Calculated properties

| formula | symmetry | case | method | result |
|---|---|---|---|---|
| MoN | P63/mmc | Sb substituting for Mo (site 2 of 2), 25% Sb | revPBE | D(E) averaged from about 0.4 eV below to about 0.4 eV above EF 0.288 states/eV per atom |
| S₈SnTi₂Zr | Pm, No. 6 | ultrathin sheet, layer count 2 | PBE+D3(BJ) | E_vac − E_VBM 6.20 eV |
| rock-salt ClLi | Fm-3m, No. 225 | substitutional Pt on the Li site, 1 out of 16 | r2SCAN meta-GGA | total magnetic moment per cell 1 μB; maximum local spin moment 0.707 μB |
| NbO₄Ti | Cmmm, No. 65 | (010) surface plane, thickness t = 10.2 Å | MACE-MPA-0 (machine-learned potential) | surface formation energy 0.54 J m-2 |